Computed values

wolframite-type MgWO4 (P2/c) (-0.75% uniaxial strain along [100]) was studied in PBEsol, where its energy relative to the unstrained cell equals 0.362 meV/atom and its uniaxial stress, positive in tension equals -1.186 GPa.

Within r2SCAN+D3(BJ), LuSe$_5$ (Cmcm, no. 63) is found to have a density of states within about 0.4 eV of the Fermi level of 0.463 states/eV per atom.

Within HSE06+D3(BJ), C4H4N8 (P21/c) (at 4 GPa) is found to have a mean electron effective mass of 1.30 m_e.

Within PBEsol+D3(BJ)-ATM, K4WO5 (I4) (+2% biaxial strain in the (110) plane) is found to have a calculated smallest direct gap of 3.542 eV.

Within PBEsol, W$_2$CrTaC$_3$ (R3m, no. 160) is found to have a volume of 10.8 Å³/atom.

Na$_2$Ge$_2$Se$_5$ (P2$_1$/c, no. 14) was studied in MACE-MPA-0 (machine-learned potential) (remark: without LO-TO splitting), where its highest zone-center phonon frequency equals 295 cm-1.

Within HSE06+D3, C4H4O2 (P21) (at 2 GPa) is found to have a calculated smallest direct gap of 4.858 eV.

Al$_4$Pt$_2$CoTa (P4/mmm, no. 123) (on the lattice of TaCoNi2Al4) was studied in PBEsol+DMFT, where its largest lasting moment of a d shell in the paramagnet equals 0.264 μB, its largest instantaneous moment of a d shell equals 1.404 μB and its mass enhancement of the quasiparticles equals 1.286.

MgPbS$_2$ (I$\bar{4}$2d, no. 122) was studied in SCAN, where its hole mass (harmonic mean over directions) equals 0.767 m_e.

WMoCr2C2 (Pm) was studied in HSE03, where its density of states within about 0.2 eV of the Fermi level equals 0.560 states/eV per atom.

Within r2SCAN, HfNi$_6$Ge$_4$ (P$\bar{6}$m2, no. 187) is found to have an elastic constant C33 of 267.8 GPa, an elastic constant C44 of 77.45 GPa, a Poisson's ratio (Hill average) of 0.346, a longitudinal speed of sound in a polycrystal of 5.247 km/s, a transverse speed of sound in a polycrystal of 2.543 km/s and an elastic Debye temperature of 362.3 K.

ScBi2Sb (Cmc21) was studied in PBEsol, where its lowest optical phonon at the zone centre (negative if imaginary) equals 31.66 cm⁻¹.